r2SCAN meta-GGA predicts that rhombohedral Pt4Ag3In(10-11) (#166) (slab: large) has an adsorption energy of H2O calculated with the r²SCAN functional of -0.40 eV, an adsorption energy of NH3 calculated with the r²SCAN functional of -0.76 eV and a H2O adsorption energy minus NH3 adsorption energy with the r2SCAN meta-GGA functional of 0.36 eV.
r2SCAN meta-GGA predicts that the (101) surface of ScCoP (Pnma) has an adsorption energy of H2O calculated with the r²SCAN functional of -1.01 eV, an adsorption energy of NH3 calculated with the r²SCAN functional of -1.05 eV and a H2O adsorption energy minus NH3 adsorption energy with the r2SCAN meta-GGA functional of 0.040 eV.
r2SCAN meta-GGA predicts that the (20-1) surface of WAs2 (C2/m) (slab: large) has an adsorption energy of H2O calculated with the r²SCAN functional of -0.23 eV, an adsorption energy of NH3 calculated with the r²SCAN functional of -0.62 eV and a H2O adsorption energy minus NH3 adsorption energy with the r2SCAN meta-GGA functional of 0.40 eV.
r2SCAN meta-GGA predicts that rhombohedral Ni5Pt3O12(0001) (#148) has an adsorption energy of H2O calculated with the r²SCAN functional of -0.88 eV, an adsorption energy of NH3 calculated with the r²SCAN functional of -1.10 eV and a H2O adsorption energy minus NH3 adsorption energy with the r2SCAN meta-GGA functional of 0.22 eV.
r2SCAN meta-GGA predicts that trigonal MgPt5Ag3 (#157) (slab: large) has an adsorption energy of H2O calculated with the r²SCAN functional of -0.80 eV, an adsorption energy of NH3 calculated with the r²SCAN functional of -0.96 eV and a H2O adsorption energy minus NH3 adsorption energy with the r2SCAN meta-GGA functional of 0.16 eV.
r2SCAN meta-GGA predicts that rhombohedral PtRhO2(10-14) (#166) (slab: large) has an adsorption energy of H2O calculated with the r²SCAN functional of -0.60 eV, an adsorption energy of NH3 calculated with the r²SCAN functional of -1.19 eV and a H2O adsorption energy minus NH3 adsorption energy with the r2SCAN meta-GGA functional of 0.59 eV.
r2SCAN meta-GGA predicts that the (001) surface of NiAg71Al8 (Pm) (slab: large) has an adsorption energy of H2O calculated with the r²SCAN functional of -0.39 eV, an adsorption energy of NH3 calculated with the r²SCAN functional of -0.74 eV and a H2O adsorption energy minus NH3 adsorption energy with the r2SCAN meta-GGA functional of 0.34 eV.
r2SCAN meta-GGA predicts that orthorhombic WCoSi(210) (#62) (slab: large) has an adsorption energy of H2O calculated with the r²SCAN functional of -0.89 eV, an adsorption energy of NH3 calculated with the r²SCAN functional of -1.34 eV and a H2O adsorption energy minus NH3 adsorption energy with the r2SCAN meta-GGA functional of 0.45 eV.
r2SCAN meta-GGA gives the (102) surface of CoSi3P4 (I-42m) (slab: large) an adsorption energy of H2O calculated with the r²SCAN functional of -0.97 eV, an adsorption energy of NH3 calculated with the r²SCAN functional of -1.40 eV and a H2O adsorption energy minus NH3 adsorption energy with the r2SCAN meta-GGA functional of 0.44 eV.